| compound | space group | case | theory | remark | e²qQ/h of ⁴⁷Ti [MHz] |
|---|---|---|---|---|---|
| monoclinic HfO2 | P21/c | Ti on Hf's site next to a vacancy of O, charge 0, spin 1, on the O site with 3 Hf at a mean 2.08 Å, about C1 symmetry, nucleus: Ti with 6 O at 2.04 to 2.26 Å, part of the defect and with the most spin | r2SCAN on HSE06 geometries | not checked against measurements; the sign means little, as η is near 1 | -36.3 |